Within r²SCAN + Landauer transport, the B impurity in a Σ5(001) twist boundary of FCC Ir (interstitial solute, 2.71×10¹⁴ atoms/cm²) (remark: this method missed its lab check on pure metals' clean boundaries; may not be converged) is found to have a specific resistance added to the clean boundary's of 0.034 fΩ m², a specific resistance of 0.638 fΩ m², a mean electron reflection probability of 56.4 % and a Landauer conductance per area of 0.8837 ×10¹⁵ S/m².
Within PBEsol + Landauer transport, H at the Σ3 (112)[1-10] symmetric tilt grain boundary (coherent twin) in bcc W (interstitial, 1.36 solute atoms per nm²) (remark: the same calculation in r2SCAN missed its lab check on pure metals' clean boundaries; may not be converged) is found to have a specific resistance added to the clean boundary's of -0.009 fΩ m², a specific resistance of 0.955 fΩ m², a mean electron reflection probability of 46.8 % and a Landauer conductance per area of 0.4900 ×10¹⁵ S/m².
Within LAK + Landauer transport, zinc at the Σ3 (111) coherent twin boundary with a [1-10] tilt axis in fcc rhodium (taking the place of rhodium atoms, 5.33 solute atoms per square nanometre) (remark: the same calculation in r2SCAN missed its lab check on pure metals' clean boundaries; may not be converged) is found to have a specific resistance added to the clean boundary's of 0.314 fΩ m², a specific resistance of 0.382 fΩ m², a mean electron reflection probability of 46.0 % and a Landauer conductance per area of 1.206 ×10¹⁵ S/m².